the gas-phase ion-pair formation e⁻ + ScEtCl2 → ScCl2⁻ + C2H5⁺ + e⁻ was studied in ωB97M-V//ωB97X-D3(BJ) (remark: not checked against measurements), where its thermochemical threshold energy at 0 K equals 9.28 eV.

Within r2SCAN-D4//ωB97X-D3(BJ), the gas-phase dissociative electron attachment e⁻ + CF3CHFCF3 → CF3CHFCF2 + F⁻ (parent molecule: 1,1,1,2,3,3,3-heptafluoropropane) (remark: not checked against measurements) is found to have a thermochemical threshold energy at 0 K of 1.86 eV.

Within r2SCAN-D4//ωB97X-D3(BJ), the gas-phase ion-pair formation e⁻ + MoCp(allyl)(CO)2 → MoCp(CO)2⁺ + allyl⁻ + e⁻ (remark: not checked against measurements; a ground state's spin is unsure) is found to have a thermochemical threshold energy at 0 K of 9.88 eV.

Within B2GP-PLYP-D3(BJ)//ωB97X-D3(BJ), the gas-phase dissociative ionization e⁻ + AuMe3(PMe3) → AuMe3⁺ + PMe3 + 2 e⁻ (remark: not checked against measurements) is found to have a thermochemical threshold energy at 0 K of 10.02 eV.

the gas-phase dissociative electron attachment e⁻ + B(CF3) → B⁻ + CF3 was studied in PBE0-D3(BJ)//ωB97X-D3(BJ) (remark: not checked against measurements), where its thermochemical threshold energy at 0 K equals 2.73 eV.

the gas-phase dissociative ionization e⁻ + CoCp(C2H4) → Co(C2H4) + Cp⁺ + 2 e⁻ was studied in PBE0-D3(BJ)//ωB97X-D3(BJ) (remark: not checked against measurements; a ground state's spin is unsure), where its thermochemical threshold energy at 0 K equals 12.19 eV.

dissociative electron attachment to gas-phase MgF(NH₂) yielding F⁻ and Mg(NH₂) was studied in r2SCAN-D4//ωB97X-D3(BJ) (remark: not checked against measurements), where its thermochemical threshold energy at 0 K equals 2.67 eV.

the gas-phase dissociative ionization e⁻ + ZnEt(vinyl) → ZnEt + C2H3⁺ + 2 e⁻ was studied in PBE0-D3(BJ)//ωB97X-D3(BJ) (remark: not checked against measurements), where its thermochemical threshold energy at 0 K equals 11.96 eV.

Within B2GP-PLYP-D3(BJ)//ωB97X-D3(BJ), the gas-phase dissociative ionization e⁻ + GeF4(thf) → GeF4 + THF⁺ + 2 e⁻ (thf: tetrahydrofuran) (remark: not checked against measurements) is found to have a thermochemical threshold energy at 0 K of 9.94 eV.

the gas-phase dissociative electron attachment e⁻ + SnMe → Sn + CH3⁻ was studied in PBE0-D3(BJ)//ωB97X-D3(BJ) (remark: not checked against measurements; an atom's spin-orbit lowering may be too small), where its thermochemical threshold energy at 0 K equals 2.30 eV.

Within ωB97M-V//ωB97X-D3(BJ), the gas-phase dissociative electron attachment e⁻ + C2H3Cl → CH2CCl + H⁻ (parent molecule: chloroethylene) (remark: not checked against measurements) is found to have a thermochemical threshold energy at 0 K of 3.88 eV.

Within CCSD(T)//ωB97X-D3(BJ), the gas-phase ion-pair formation e⁻ + CF3CH2CF3 → CF3CHCF3⁺ (rearranged) + H⁻ + e⁻ (parent molecule: 1,1,1,3,3,3-hexafluoropropane) (remark: not checked against measurements) is found to have a thermochemical threshold energy at 0 K of 13.18 eV.

Within B2GP-PLYP-D3(BJ)//ωB97X-D3(BJ), the gas-phase ion-pair formation e⁻ + Ti(OMe)4 → Ti(OMe)3⁺ + OCH3⁻ + e⁻ (remark: not checked against measurements) is found to have a thermochemical threshold energy at 0 K of 9.05 eV.

the gas-phase dissociative ionization e⁻ + VEtCl3 → VCl3 + C2H5⁺ + 2 e⁻ was studied in ωB97M-V//ωB97X-D3(BJ) (remark: not checked against measurements), where its thermochemical threshold energy at 0 K equals 9.58 eV.

Within B2GP-PLYP-D3(BJ)//ωB97X-D3(BJ), the CF₂SH⁻ + F dissociation channel of electron attachment to an isolated CF₃SH molecule (parent molecule: trifluoromethanethiol) (remark: not checked against measurements) is found to have a thermochemical threshold energy at 0 K of 3.65 eV.

Within r2SCAN-D4//ωB97X-D3(BJ), the gas-phase dissociative electron attachment e⁻ + ZrCl(OMe)3 → ZrCl(OMe)2⁻ + OCH3 (remark: not checked against measurements) is found to have a thermochemical threshold energy at 0 K of 4.25 eV.

the gas-phase reaction e + SnHBr₃ → SnBr₃ + H⁺ + 2e was studied in CCSD(T)//ωB97X-D3(BJ) (remark: not checked against measurements), where its thermochemical threshold energy at 0 K equals 16.46 eV.

Within ωB97M-V//ωB97X-D3(BJ), the gas-phase dissociative electron attachment e⁻ + AgI → Ag⁻ + I (remark: not checked against measurements; includes a large, rough spin-orbit shift) is found to have a thermochemical threshold energy at 0 K of 1.37 eV.

the gas-phase dissociative ionization e⁻ + TiCl3Br → TiCl2Br⁺ + Cl + 2 e⁻ was studied in CCSD(T)//ωB97X-D3(BJ) (remark: not checked against measurements; some of this molecule's thresholds have a large triples correction), where its thermochemical threshold energy at 0 K equals 12.71 eV.

Within PBE0-D3(BJ)//ωB97X-D3(BJ), the gas-phase dissociative ionization e⁻ + CF3OCF3 → CF3O⁺ (much stretched) + CF3 + 2 e⁻ (parent molecule: bis(trifluoromethyl) ether) (remark: DFT may falsely share the charge between the ion's pieces) is found to have a thermochemical threshold energy at 0 K of 17.06 eV.

Within B2GP-PLYP-D3(BJ)//ωB97X-D3(BJ), the gas-phase dissociative electron attachment e⁻ + BCl(OEt) → B(OEt)⁻ (as loosely held pieces) + Cl (remark: not checked against measurements) is found to have a thermochemical threshold energy at 0 K of 2.29 eV.

the gas-phase EI fragmentation MoH₂F₄ + e⁻ → [MoHF₄]⁺ (rearrangement ion) + H + 2e⁻ was studied in B2GP-PLYP-D3(BJ)//ωB97X-D3(BJ) (remark: not checked against measurements; lacks the spin-orbit correction), where its thermochemical threshold energy at 0 K equals 10.86 eV.

the formation of the GaH(NH₂)⁺/H⁻ ion pair in electron collisions with free GaH₂(NH₂) molecules was studied in ωB97M-V//ωB97X-D3(BJ) (remark: not checked against measurements), where its thermochemical threshold energy at 0 K equals 9.46 eV.

the gas-phase dissociative ionization e⁻ + SbOF2 → SbOF⁺ + F + 2 e⁻ was studied in B2GP-PLYP-D3(BJ)//ωB97X-D3(BJ) (remark: not checked against measurements), where its thermochemical threshold energy at 0 K equals 13.29 eV.